Computed values

r²SCAN gives a (101̄0)-oriented surface of Th₅CSb₃ [P6₃/mcm, No. 193] a work function Φ of 3.6 eV.